Calculated properties

compound, system, functional, remark, lattice thermal conductivity at 300 K (1e21 defects/cm³) [W/(m K)]
β-silicon carbide, "Ta_C, q = +1, Ta relaxed off-site, no electron–phonon scattering", HSE06 (partly with r²SCAN force constants) + T-matrix and Boltzmann transport, "the same calculation in r2SCAN missed its lab check on dopants that give free carriers; the defect's scattering is probably a little low; may not be converged in the phonon mesh; rough, as it's largely extrapolated to long waves; from a small supercell, whose images affect the defect strongly", 36.3